Simulation summary

Q: What does r2SCAN give for a (1 1 0)-oriented Y11In6Ge4 surface (No. 139) (terminated by 2 Y (out of Y4In) over Y4In6Ge2)?
A: The work function Φ is 3.14 eV.

Task: estimate the r2SCAN result for a (2 0 -1)-oriented HfAu4In surface (No. 12) (terminated by a half-occupied layer of Au2In over HfAu2).
Answer: work function Φ 4.34 eV